Relaxed structures from a DFT study of these cases:
- an N dangling bond (backed by two Ga and one Al) with O in place of the N near the interface of Si3N4 on the polar faces of Al0.25Ga0.75N
- an N dangling bond (backed by two Ga and one Al) near the interface of Si3N4 on the polar faces of Al0.25Ga0.75N

They can include metastable forms and reference structures, such as a clean host or a free molecule. Learned potentials proposed many of the starting structures, and made any amorphous part.

A periodic cell (Al20Ga55H20N145OSi50), relaxed in r2SCAN:
291
Lattice="11.4786 0 0 -0.4415 11.4701 0 -0.3003 -0.2072 23.7841" pbc="T T T"
N 10.191 1.2 0.487
N 0.042 6.633 0.536
N 9.173 4.414 0.68
N 7.006 1.972 0.759
N 3.834 2.717 0.833
N 0.75 3.523 0.838
N 6.093 5.026 0.761
N 2.117 8.904 0.828
N 10.544 9.689 0.806
N 4.305 11.081 0.782
N 1.637 0.421 0.939
N 3.106 5.814 0.934
N 8.307 7.388 0.901
N 5.247 8.063 0.879
O 7.506 10.441 0.983
Ga 8.751 2.504 1.24
Ga 10.144 7.861 1.322
Al 9.217 10.966 1.288
Ga 6.544 0.267 1.366
Ga 3.358 0.9 1.439
Al 0.403 1.679 1.356
Ga 5.695 3.182 1.384
Ga 2.582 4.105 1.449
Ga 10.953 4.875 1.396
Ga 7.836 5.586 1.433
Al 4.77 6.277 1.434
Ga 1.791 7.052 1.365
Al 0.829 10.194 1.402
Ga 6.994 8.663 1.467
Ga 3.892 9.331 1.487
N 8.792 2.52 3.244
N 9.23 10.943 3.211
N 6.534 0.201 3.321
N 0.362 1.759 3.269
N 5.667 3.32 3.341
N 10.966 4.849 3.307
N 10.106 7.847 3.28
N 0.861 10.08 3.313
N 3.492 0.958 3.38
N 2.579 4.062 3.396
N 7.826 5.555 3.356
N 4.829 6.335 3.355
N 1.737 7.116 3.362
N 6.949 8.63 3.389
N 3.895 9.322 3.408
Ga 1.686 0.447 3.916
Ga 10.1 1.244 3.93
Ga 7 2.008 3.911
Ga 9.202 4.293 3.943
Al 3.046 5.835 3.915
Ga 10.547 9.655 3.917
Ga 7.46 10.438 3.94
Ga 3.906 2.759 3.979
Ga 0.808 3.523 3.961
Al 6.09 5.059 3.959
Ga -0.032 6.613 3.984
Ga 8.328 7.356 3.95
Al 5.224 8.086 3.989
Al 2.136 8.859 3.988
Ga 4.352 11.146 4.013
N 6.108 5.045 5.845
N 3.001 5.848 5.841
N 1.695 0.462 5.887
N 10.098 1.23 5.884
N 6.988 1.956 5.884
N 3.897 2.754 5.921
N 0.777 3.548 5.915
N 9.253 4.304 5.893
N -0.03 6.562 5.935
N 8.333 7.367 5.89
N 5.198 8.134 5.872
N 2.166 8.855 5.889
N 10.537 9.655 5.87
N 7.423 10.458 5.897
N 4.375 11.132 5.967
Al 6.551 0.213 6.52
Ga 8.761 2.501 6.503
Ga 5.673 3.26 6.524
Ga 2.572 4.055 6.518
Al 10.983 4.805 6.517
Ga 7.874 5.564 6.485
Ga 4.778 6.324 6.507
Al 1.723 7.098 6.486
Ga 10.111 7.877 6.521
Ga 6.979 8.649 6.494
Al 3.898 9.368 6.511
Ga 0.832 10.147 6.544
Ga 9.21 10.919 6.532
Ga 3.458 0.966 6.554
Ga 0.386 1.741 6.552
N 6.539 0.217 8.425
N 8.758 2.504 8.446
N 10.992 4.793 8.413
N 7.827 5.557 8.423
N 1.727 7.098 8.377
N 6.946 8.628 8.438
N 3.925 9.331 8.402
N 3.425 1.002 8.518
N 0.418 1.702 8.523
N 5.633 3.286 8.483
N 2.613 4.009 8.479
N 4.829 6.318 8.467
N 10.106 7.913 8.464
N 0.847 10.192 8.517
N 9.212 10.916 8.485
Ga 9.199 4.314 9.024
Al 6.108 5.035 9.045
Ga -0.039 6.606 9.023
Ga 8.315 7.362 9.011
Al 5.223 8.092 9.025
Ga 10.088 1.237 9.104
Ga 6.981 1.999 9.087
Al 3.9 2.758 9.098
Ga 0.843 3.519 9.129
Ga 3.023 5.817 9.087
Ga 2.156 8.859 9.108
Ga 7.429 10.41 9.08
Ga 4.312 11.135 9.06
Al 1.719 0.455 9.163
Ga 10.559 9.694 9.185
N 9.193 4.314 10.948
N 6.128 5.003 10.941
N -0.018 6.645 10.947
N 8.342 7.383 10.92
N 5.211 8.088 10.913
N 10.068 1.296 11.05
N 3.903 2.766 10.998
N 2.966 5.843 11.036
N 7.43 10.412 11.042
N 4.264 11.05 11.002
N 1.687 0.454 11.088
N 7.039 1.981 11.06
N 0.818 3.497 11.129
N 2.18 8.807 11.078
N 10.557 9.755 11.206
Ga 10.966 4.868 11.525
Ga 6.465 0.168 11.592
Al 8.786 2.58 11.577
Ga 5.67 3.23 11.63
Ga 7.86 5.623 11.583
Ga 4.784 6.274 11.559
Ga 10.096 7.902 11.605
Ga 6.982 8.597 11.564
Al 3.929 9.268 11.607
Ga 3.476 0.969 11.708
Al 0.352 1.707 11.65
Al 1.669 7.072 11.676
Ga 2.605 4.059 11.783
Ga 9.13 11.026 11.755
Ga 0.943 10.118 11.867
H 0.229 1.508 13.228
H 3.715 1.121 13.286
N 6.093 0.007 13.425
N 8.939 2.945 13.385
N 10.79 5.202 13.452
N 8.072 5.774 13.499
N 5.007 6.113 13.458
N 1.39 7.152 13.549
N 9.988 7.82 13.5
N 6.977 8.287 13.453
N 4.055 8.695 13.558
N 5.574 3.142 13.727
N 2.952 4.277 13.659
N 9.019 -0.005 13.804
N 1.569 9.831 13.817
H 6.548 3.392 13.941
H -0.02 4.535 13.871
Si 9.144 4.567 13.935
Si 8.39 7.42 14.014
H 4.256 9.63 13.952
Si -0.218 6.842 14.119
Si 5.487 7.623 14.051
Si 4.555 4.657 14.215
H 0.442 2.65 14.295
Si 2.379 8.344 14.319
H 9.319 10.971 14.355
Si 5.605 1.341 14.454
Si 6.955 11.179 14.492
Si 8.836 1.721 14.566
N 0.549 3.39 15.002
N 7.259 1.384 15.15
Si 2.171 3.898 15.121
Si 0.889 10.601 15.113
N 1.519 0.803 15.38
N 10.663 10.646 15.537
N 9.199 4.32 15.602
N 3.367 2.736 15.71
N 8.458 7.861 15.725
N 4.658 0.463 15.776
N 10.092 1.836 15.769
N 5.687 7.66 15.764
N 6.588 10.179 15.803
N 4.706 4.834 15.948
N -0.389 6.792 15.872
Si 10.614 3.457 16.027
N 2.803 8.046 16.009
Si -0.106 0.806 16.141
Si 3.019 1.175 16.145
H 9.037 5.112 16.21
N 1.946 5.252 16.25
Si 7.031 8.593 16.321
Si 4.536 3.341 16.843
Si 9.801 7.584 16.757
Si 4.366 7.929 16.754
N 1.276 10.018 16.753
Si 5.267 10.864 16.793
H 6.423 2.063 16.939
Si 0.494 5.75 17.009
Si 3.44 5.392 17.058
Si -0.375 10.196 17.158
N 4.237 9.576 17.392
N 11.069 4.207 17.47
Si 2.502 9.164 17.456
N 5.691 2.361 17.591
H 6.805 6.046 17.697
N 2.591 1.347 17.793
N 10.293 8.915 17.804
N -0.152 0.314 17.867
N 9.392 6.434 17.95
N 4.049 6.7 17.957
N 7.07 8.772 18.039
N 6.849 0.114 18.059
N 3.488 4 18.058
H 2.028 0.612 18.195
N 0.598 6.744 18.447
H 8.742 2.133 18.504
Si 7.92 5.99 18.654
Si 2.666 2.728 18.796
Si 7.359 10.358 18.789
Si 10.055 3.883 18.908
Si 5.909 1.272 19.025
N 9.637 2.202 18.984
N 8.348 4.424 19.195
Si 10.56 6.511 19.234
N 2.099 8.846 19.193
Si 10.354 0.68 19.283
N 8.974 10.67 19.377
Si 10.1 9.294 19.507
Si 6.498 8.124 19.605
Si 4.268 6.275 19.68
N 4.975 -0.072 19.83
N 1.291 3.022 19.825
Si 1.6 7.264 19.796
N 10.923 4.973 19.935
N 3.807 2.296 19.984
N 5.419 4.9 20.022
N 2.558 5.855 20.131
N 7.492 6.849 20.115
N 4.885 7.917 20.142
N 6.395 2.475 20.239
N 9.888 7.769 20.184
N 6.649 9.741 20.238
Si 7.106 4.042 20.296
N 2.132 0.315 20.366
Si 1.707 10.059 20.439
Si 1.119 4.649 20.47
N -0.036 9.883 20.463
Si 4.889 3.367 20.614
Si 3.765 0.736 20.657
Si 4.779 9.728 20.682
Si 1.118 1.592 20.912
N 10.978 0.931 21.005
H -0.395 10.699 20.976
Si 8.686 7.359 21.338
N 0.7 7.363 21.417
H 0.16 8.228 21.378
N 3.117 9.87 21.54
Si 7.224 10.057 21.9
N 7.345 4.32 22.035
N 8.36 0.252 22.069
N 0.771 4.823 22.185
N 9.548 6.016 22.218
N 8.184 8.697 22.232
N 4.058 0.935 22.338
N 4.503 3.644 22.27
N 5.495 10.119 22.302
H 7.571 0.8 22.437
Si 9.796 1.243 22.383
N 1.661 2.292 22.398
N 10.1 3.026 22.385
H 5.464 6.14 22.392
Si -0.165 6.236 22.499
Si 8.955 4.398 22.688
Si 5.762 4.75 22.79
Si 4.022 10.817 22.816
Si 3.415 2.411 22.896
Si 0.363 3.345 22.898
H 4.951 7.914 23.641
H 1.893 8.675 23.59
H 10.196 9.449 23.566
H 7.97 7.348 23.67

A periodic cell (Al20Ga55H20N145OSi50, charge +1, net moment 1 μB), relaxed in r2SCAN:
291
Lattice="11.4786 0 0 -0.4415 11.4701 0 -0.3003 -0.2072 23.7841" pbc="T T T"
N 10.191 1.2 0.484
N 0.044 6.634 0.536
N 9.173 4.415 0.681
N 7.005 1.973 0.757
N 3.834 2.718 0.834
N 0.75 3.523 0.838
N 6.092 5.026 0.763
N 2.117 8.904 0.83
N 10.544 9.689 0.807
N 4.303 11.084 0.782
N 1.637 0.421 0.936
N 3.106 5.814 0.933
N 8.307 7.388 0.903
N 5.247 8.063 0.881
O 7.505 10.441 0.98
Ga 8.749 2.505 1.242
Ga 10.144 7.862 1.324
Al 9.217 10.965 1.288
Ga 6.545 0.268 1.368
Ga 3.356 0.901 1.442
Al 0.403 1.678 1.357
Ga 5.695 3.181 1.388
Ga 10.953 4.875 1.398
Ga 7.836 5.587 1.437
Al 4.769 6.279 1.437
Ga 1.793 7.053 1.368
Al 0.829 10.195 1.403
Ga 2.582 4.106 1.452
Ga 6.994 8.664 1.469
Ga 3.892 9.332 1.488
N 8.791 2.518 3.245
N 9.229 10.941 3.211
N 6.534 0.199 3.323
N 0.362 1.757 3.27
N 5.667 3.318 3.345
N 10.966 4.847 3.309
N 10.106 7.845 3.282
N 0.861 10.079 3.314
N 3.492 0.957 3.383
N 2.579 4.061 3.399
N 7.826 5.553 3.358
N 4.828 6.333 3.359
N 1.737 7.114 3.365
N 6.949 8.629 3.391
N 3.895 9.321 3.41
Ga 1.685 0.445 3.916
Ga 10.099 1.242 3.929
Ga 7 2.006 3.912
Ga 9.202 4.291 3.943
Al 3.045 5.833 3.917
Ga 10.547 9.653 3.916
Ga 7.46 10.436 3.939
Ga 3.905 2.757 3.981
Ga 0.808 3.521 3.961
Al 6.089 5.057 3.961
Ga -0.032 6.611 3.985
Ga 8.328 7.355 3.95
Al 5.224 8.084 3.989
Al 2.136 8.857 3.988
Ga 4.352 11.144 4.013
N 6.106 5.041 5.85
N 3.001 5.844 5.846
N 1.695 0.458 5.889
N 10.098 1.227 5.884
N 6.988 1.952 5.887
N 3.897 2.75 5.926
N 0.777 3.544 5.918
N 9.252 4.3 5.895
N -0.03 6.558 5.938
N 8.332 7.363 5.892
N 5.197 8.129 5.875
N 2.165 8.85 5.892
N 10.536 9.652 5.87
N 7.423 10.454 5.899
N 4.374 11.128 5.969
Al 6.55 0.209 6.517
Ga 0.385 1.736 6.548
Ga 8.761 2.497 6.499
Ga 5.672 3.256 6.522
Ga 2.572 4.051 6.515
Al 10.982 4.801 6.514
Ga 7.873 5.56 6.482
Ga 4.777 6.321 6.505
Al 1.722 7.094 6.486
Ga 10.111 7.873 6.516
Ga 6.978 8.645 6.49
Al 3.897 9.364 6.508
Ga 0.831 10.143 6.539
Ga 9.21 10.915 6.527
Ga 3.457 0.96 6.55
N 6.538 0.21 8.425
N 8.758 2.498 8.447
N 10.991 4.788 8.415
N 7.826 5.552 8.424
N 1.728 7.089 8.382
N 6.945 8.622 8.439
N 3.923 9.324 8.405
N 3.424 0.995 8.521
N 0.418 1.696 8.525
N 5.633 3.279 8.489
N 2.612 4.002 8.486
N 4.826 6.312 8.474
N 10.105 7.906 8.464
N 0.847 10.186 8.517
N 9.212 10.911 8.484
Ga 9.197 4.308 9.017
Al 6.108 5.03 9.04
Ga -0.042 6.601 9.018
Ga 8.314 7.357 9.004
Al 5.223 8.087 9.02
Ga 10.087 1.231 9.099
Ga 6.984 1.991 9.078
Al 3.9 2.748 9.088
Ga 0.838 3.512 9.118
Ga 3.022 5.809 9.082
Ga 2.154 8.854 9.102
Ga 7.429 10.403 9.071
Ga 4.312 11.128 9.053
Al 1.718 0.448 9.159
Ga 10.558 9.688 9.175
N 9.191 4.308 10.946
N 6.127 4.998 10.945
N -0.02 6.639 10.947
N 8.34 7.377 10.918
N 5.208 8.079 10.914
N 3.905 2.753 11.003
N 7.432 10.404 11.037
N 4.265 11.04 11.001
N 1.685 0.447 11.091
N 10.069 1.292 11.05
N 7.039 1.972 11.059
N 0.818 3.492 11.134
N 2.966 5.828 11.053
N 2.178 8.796 11.078
N 10.556 9.747 11.201
Ga 10.96 4.865 11.517
Ga 6.468 0.157 11.58
Al 0.35 1.701 11.649
Al 8.786 2.574 11.572
Ga 5.677 3.223 11.607
Ga 7.864 5.619 11.575
Ga 4.788 6.27 11.55
Ga 10.093 7.897 11.596
Ga 6.982 8.592 11.555
Al 3.925 9.261 11.598
Ga 3.475 0.948 11.703
Ga 2.608 4.035 11.738
Al 1.663 7.065 11.671
Ga 9.133 11.018 11.742
Ga 0.937 10.108 11.854
H 0.234 1.535 13.233
H 3.714 1.116 13.282
N 6.111 -0.002 13.418
N 8.929 2.943 13.383
N 10.772 5.203 13.447
N 6.969 8.284 13.449
N 8.054 5.772 13.5
N 4.987 6.111 13.466
N 9.982 7.816 13.495
N 1.399 7.118 13.557
N 4.049 8.688 13.558
N 5.59 3.135 13.749
N 2.993 4.242 13.697
N 9.033 -0.012 13.799
N 1.554 9.807 13.816
H 6.575 3.372 13.929
H -0.041 4.533 13.861
Si 9.13 4.565 13.933
H 4.247 9.625 13.948
Si 8.384 7.419 14.014
Si -0.229 6.837 14.118
Si 5.482 7.634 14.053
Si 4.625 4.652 14.246
H 0.449 2.673 14.291
Si 2.377 8.333 14.323
H 9.336 10.966 14.348
Si 5.647 1.329 14.442
Si 6.973 11.163 14.484
Si 8.849 1.711 14.557
N 0.537 3.416 15.001
N 7.277 1.371 15.15
Si 0.885 10.594 15.108
Si 2.127 3.952 15.172
N 1.527 0.803 15.362
N 10.664 10.653 15.536
N 9.184 4.324 15.604
N 3.32 2.791 15.728
N 8.454 7.863 15.723
N 4.663 0.501 15.757
N 10.101 1.844 15.761
N 5.684 7.662 15.764
N 6.585 10.179 15.8
N -0.394 6.798 15.871
Si 10.597 3.469 16.033
N 4.735 4.842 15.967
N 2.803 8.044 16.013
Si -0.105 0.809 16.137
Si 3.026 1.176 16.111
H 9.021 5.121 16.207
N 1.949 5.29 16.266
Si 7.031 8.593 16.325
N 1.275 10.023 16.748
Si 9.796 7.592 16.76
Si 4.368 7.946 16.757
Si 5.276 10.879 16.791
H 6.44 2.071 16.942
Si 4.567 3.363 16.863
Si 0.479 5.772 17.021
Si 3.45 5.416 17.072
Si -0.374 10.202 17.159
N 4.231 9.598 17.374
N 11.071 4.219 17.467
Si 2.499 9.173 17.46
N 5.699 2.363 17.587
H 6.81 6.051 17.695
N 2.598 1.367 17.762
N 10.29 8.923 17.802
N -0.137 0.325 17.864
N 3.487 4.002 18.042
N 9.394 6.44 17.953
N 4.063 6.716 17.964
N 7.066 8.778 18.04
N 6.847 0.123 18.055
H 1.948 0.668 18.103
H 8.731 2.143 18.532
N 0.594 6.759 18.451
Si 7.921 5.996 18.657
Si 2.67 2.727 18.8
Si 7.359 10.365 18.789
Si 10.055 3.892 18.911
Si 5.907 1.273 19.037
N 9.645 2.211 18.973
N 8.351 4.429 19.195
Si 10.558 6.521 19.244
N 2.103 8.853 19.189
Si 10.358 0.69 19.284
N 8.977 10.681 19.366
Si 10.099 9.303 19.508
Si 6.502 8.132 19.612
Si 4.275 6.288 19.695
N 4.979 -0.072 19.828
N 1.302 3.028 19.822
Si 1.6 7.273 19.8
N 10.929 4.979 19.933
N 3.833 2.291 19.957
N 5.416 4.901 20.01
N 2.561 5.859 20.12
N 7.492 6.852 20.116
N 4.888 7.926 20.148
N 6.404 2.48 20.238
N 9.884 7.779 20.187
N 6.653 9.749 20.239
N 2.135 0.328 20.343
Si 7.113 4.047 20.301
Si 1.709 10.07 20.432
Si 1.122 4.655 20.473
N -0.033 9.891 20.455
Si 4.897 3.368 20.617
Si 3.767 0.734 20.654
Si 4.781 9.735 20.687
Si 1.119 1.595 20.912
N 10.98 0.937 21.001
H -0.393 10.705 20.973
Si 8.686 7.364 21.345
N 0.701 7.366 21.412
H 0.164 8.233 21.377
N 3.115 9.884 21.533
Si 7.224 10.065 21.906
N 7.344 4.326 22.036
N 8.36 0.26 22.064
N 0.774 4.826 22.184
N 9.55 6.019 22.215
N 8.181 8.702 22.233
N 4.057 0.942 22.332
N 4.501 3.647 22.266
N 5.493 10.127 22.301
H 7.571 0.807 22.435
Si 9.795 1.247 22.389
N 1.663 2.296 22.393
N 10.102 3.03 22.382
H 5.46 6.139 22.388
Si -0.163 6.239 22.504
Si 8.956 4.401 22.692
Si 5.76 4.752 22.797
Si 4.021 10.825 22.819
Si 3.415 2.414 22.901
Si 0.364 3.348 22.899
H 4.95 7.913 23.643
H 1.893 8.674 23.592
H 10.198 9.449 23.567
H 7.968 7.345 23.673

A periodic cell (Al20Ga55H20N145OSi50), relaxed in HSE06:
291
Lattice="11.4786 0 0 -0.4415 11.4701 0 -0.3003 -0.2072 23.7841" pbc="T T T"
N 10.193 1.201 0.485
N 0.041 6.634 0.529
N 9.174 4.415 0.676
N 7.008 1.972 0.778
N 3.835 2.717 0.829
N 0.752 3.524 0.834
N 6.093 5.027 0.756
N 2.116 8.906 0.837
N 10.545 9.691 0.816
N 4.308 11.077 0.775
N 8.31 7.391 0.902
N 5.249 8.063 0.887
N 1.638 0.42 0.953
N 3.105 5.816 0.954
O 7.507 10.44 0.997
Ga 8.754 2.506 1.242
Ga 10.145 7.863 1.326
Al 9.219 10.968 1.296
Ga 6.546 0.265 1.371
Ga 3.363 0.9 1.437
Al 0.405 1.679 1.358
Ga 5.695 3.186 1.383
Ga 2.583 4.102 1.45
Ga 10.954 4.876 1.389
Ga 7.835 5.588 1.429
Al 4.771 6.277 1.439
Ga 1.788 7.055 1.367
Al 0.829 10.197 1.416
Ga 6.996 8.662 1.475
Ga 3.892 9.331 1.49
N 8.794 2.521 3.245
N 9.23 10.943 3.217
N 6.534 0.2 3.325
N 0.363 1.761 3.271
N 5.668 3.321 3.342
N 10.966 4.851 3.303
N 10.106 7.846 3.284
N 0.862 10.08 3.323
N 3.496 0.959 3.38
N 2.579 4.061 3.397
N 7.828 5.555 3.353
N 4.832 6.335 3.359
N 1.734 7.117 3.363
N 6.951 8.63 3.396
N 3.897 9.323 3.411
Ga 1.689 0.45 3.913
Ga 10.101 1.245 3.931
Ga 7.001 2.009 3.909
Ga 9.204 4.294 3.942
Al 3.046 5.836 3.91
Ga 10.547 9.653 3.921
Ga 7.459 10.439 3.943
Ga 3.908 2.76 3.98
Ga 0.807 3.526 3.959
Al 6.093 5.058 3.961
Ga -0.032 6.612 3.986
Ga 8.327 7.355 3.954
Al 5.225 8.086 3.992
Al 2.139 8.857 3.991
Ga 4.353 11.146 4.017
N 6.109 5.044 5.847
N 3.002 5.847 5.839
N 1.697 0.463 5.886
N 10.099 1.23 5.885
N 6.989 1.956 5.884
N 3.898 2.754 5.921
N 0.777 3.548 5.914
N 9.253 4.304 5.892
N -0.03 6.562 5.936
N 8.333 7.367 5.894
N 5.2 8.133 5.874
N 2.166 8.855 5.891
N 10.536 9.655 5.873
N 7.424 10.457 5.9
N 4.374 11.132 5.969
Al 6.552 0.213 6.521
Ga 0.387 1.74 6.55
Ga 8.762 2.501 6.502
Ga 5.672 3.26 6.523
Ga 2.573 4.055 6.515
Al 10.984 4.804 6.517
Ga 7.874 5.564 6.486
Ga 4.778 6.324 6.504
Al 1.724 7.096 6.485
Ga 10.112 7.877 6.523
Ga 6.978 8.649 6.495
Al 3.9 9.366 6.511
Ga 0.833 10.148 6.541
Ga 9.211 10.919 6.533
Ga 3.458 0.966 6.554
N 6.54 0.216 8.426
N 8.758 2.503 8.445
N 10.992 4.791 8.414
N 7.828 5.556 8.424
N 1.728 7.096 8.376
N 6.947 8.628 8.44
N 3.925 9.329 8.403
N 3.426 1.001 8.517
N 0.418 1.702 8.52
N 5.634 3.285 8.482
N 2.613 4.009 8.476
N 4.829 6.317 8.465
N 10.105 7.911 8.466
N 0.847 10.19 8.514
N 9.211 10.915 8.486
Ga 9.199 4.311 9.022
Al 6.108 5.034 9.045
Ga -0.039 6.604 9.021
Ga 8.314 7.36 9.012
Al 5.224 8.09 9.024
Ga 10.088 1.236 9.101
Ga 6.982 1.999 9.086
Al 3.9 2.759 9.096
Ga 0.845 3.517 9.125
Ga 3.024 5.816 9.086
Ga 2.156 8.858 9.103
Ga 7.428 10.409 9.081
Ga 4.314 11.133 9.058
Al 1.719 0.454 9.159
Ga 10.559 9.693 9.185
N 9.194 4.313 10.947
N 6.127 5 10.941
N -0.02 6.642 10.945
N 8.341 7.381 10.921
N 5.211 8.084 10.913
N 10.067 1.295 11.046
N 3.903 2.765 10.997
N 2.965 5.842 11.035
N 7.43 10.41 11.045
N 4.267 11.046 11
N 1.686 0.451 11.081
N 7.037 1.979 11.057
N 0.82 3.498 11.122
N 2.178 8.806 11.073
N 10.556 9.753 11.206
Ga 10.967 4.865 11.523
Ga 6.465 0.167 11.594
Al 0.354 1.708 11.639
Al 8.786 2.578 11.574
Ga 5.669 3.228 11.626
Ga 7.86 5.62 11.581
Ga 4.783 6.271 11.559
Ga 10.095 7.899 11.604
Ga 6.982 8.594 11.565
Al 3.927 9.263 11.599
Ga 3.475 0.965 11.699
Al 1.667 7.072 11.674
Ga 2.605 4.058 11.78
Ga 9.13 11.027 11.751
Ga 0.942 10.117 11.862
H 0.239 1.506 13.218
H 3.699 1.115 13.28
N 6.098 0.023 13.429
N 8.941 2.944 13.381
N 10.794 5.198 13.451
N 8.075 5.768 13.496
N 5.01 6.102 13.459
N 1.384 7.156 13.547
N 9.983 7.812 13.498
N 6.974 8.276 13.453
N 4.052 8.686 13.555
N 5.571 3.136 13.733
N 2.949 4.278 13.659
N 9.019 0.002 13.809
N 1.567 9.831 13.815
H 6.541 3.39 13.944
H -0.02 4.533 13.874
Si 9.151 4.564 13.928
H 4.257 9.619 13.945
Si 8.387 7.41 14.014
Si 5.485 7.614 14.048
Si -0.222 6.839 14.116
Si 4.549 4.65 14.218
H 0.452 2.648 14.306
Si 2.377 8.346 14.315
H 9.317 10.982 14.36
Si 5.614 1.352 14.462
Si 6.955 11.191 14.496
Si 8.842 1.725 14.567
N 0.555 3.39 15.007
Si 2.174 3.906 15.126
Si 0.894 10.602 15.113
N 7.265 1.389 15.156
N 1.526 0.803 15.383
N 10.67 10.652 15.535
N 9.204 4.315 15.594
N 3.368 2.743 15.708
N 8.454 7.857 15.723
N 4.663 0.476 15.775
N 10.102 1.839 15.765
N 5.685 7.661 15.76
N 6.587 10.183 15.801
N -0.395 6.788 15.868
Si 10.617 3.459 16.024
N 4.697 4.835 15.951
N 2.803 8.048 16.006
Si -0.098 0.808 16.139
Si 3.024 1.181 16.145
H 9.038 5.104 16.203
N 1.941 5.254 16.256
Si 7.029 8.595 16.313
N 1.276 10.019 16.75
Si 4.53 3.344 16.846
Si 9.799 7.582 16.754
Si 4.366 7.933 16.75
Si 5.269 10.869 16.79
H 6.411 2.056 16.939
Si 0.484 5.751 17.008
Si 3.434 5.395 17.059
Si -0.373 10.198 17.154
Si 2.503 9.163 17.448
N 4.234 9.58 17.38
N 11.062 4.214 17.467
N 5.681 2.357 17.589
H 6.805 6.055 17.7
N 2.588 1.357 17.789
N 10.292 8.915 17.795
N -0.15 0.314 17.863
N 9.395 6.433 17.949
N 4.046 6.705 17.955
N 7.067 8.777 18.033
N 6.837 0.117 18.058
N 3.491 4.006 18.064
H 2.024 0.623 18.188
N 0.595 6.747 18.442
H 8.738 2.143 18.536
Si 7.924 5.995 18.655
Si 2.672 2.729 18.799
Si 7.354 10.363 18.781
Si 10.056 3.892 18.905
Si 5.895 1.279 19.023
N 9.647 2.21 18.981
N 8.35 4.43 19.198
Si 10.561 6.517 19.235
N 2.102 8.845 19.184
Si 10.358 0.684 19.279
N 8.973 10.676 19.364
Si 10.097 9.299 19.494
Si 6.498 8.127 19.598
Si 4.267 6.281 19.674
N 4.978 -0.072 19.829
N 1.3 3.029 19.828
Si 1.597 7.265 19.785
N 10.928 4.978 19.932
N 3.817 2.288 19.978
N 5.417 4.905 20.03
N 2.556 5.86 20.125
N 7.491 6.852 20.111
N 4.886 7.923 20.134
N 6.394 2.486 20.231
N 9.883 7.777 20.179
N 6.651 9.743 20.232
Si 7.101 4.056 20.294
N 2.131 0.319 20.358
N -0.034 9.887 20.443
Si 1.709 10.061 20.424
Si 1.122 4.658 20.467
Si 4.892 3.366 20.613
Si 3.763 0.727 20.658
Si 4.782 9.735 20.673
Si 1.121 1.598 20.907
N 10.982 0.933 21.003
H -0.39 10.701 20.957
Si 8.683 7.361 21.332
H 0.143 8.218 21.347
N 0.689 7.359 21.396
N 3.121 9.884 21.524
Si 7.226 10.055 21.892
N 7.344 4.323 22.033
N 8.369 0.245 22.073
N 0.77 4.823 22.181
N 9.546 6.016 22.211
N 8.176 8.692 22.23
N 4.054 0.934 22.337
N 4.503 3.64 22.268
N 5.496 10.121 22.29
H 7.579 0.795 22.427
Si 9.802 1.241 22.385
N 1.662 2.294 22.396
N 10.102 3.024 22.388
H 5.454 6.138 22.39
Si -0.171 6.233 22.488
Si 8.955 4.398 22.686
Si 5.76 4.749 22.785
Si 4.026 10.819 22.808
Si 3.415 2.411 22.893
Si 0.362 3.344 22.895
H 1.885 8.686 23.601
H 10.202 9.456 23.578
H 7.976 7.359 23.674
H 4.955 7.908 23.651
